| formula | system | method | remark | average bond length for the stretching mode [Å] | interatomic force constant along the bond axis, from the Cartesian Hessian [eV/Å²] | relative weight of the specified vibration in the band [%] |
|---|---|---|---|---|---|---|
| a-SiO$_{2}$ terminated by OH at an areal density of 4.1 nm⁻² | band of the antisymmetric Si-C stretch of CH3 bonded to Si (mixed with the rock of CH3 bonded to Si; skeletal bend at Si bonded to two C, N and O; one mode per cell) at the reacting site after the step O-H* + SiMe3(NC4H8) → O-SiMe2(NC4H8)* + CH4, 1.5 nm² cell | r2SCAN+rVV10 | one small patch, and a learned potential made the glass; the product may have lower forms | 1.851 | 15.8 | 48 |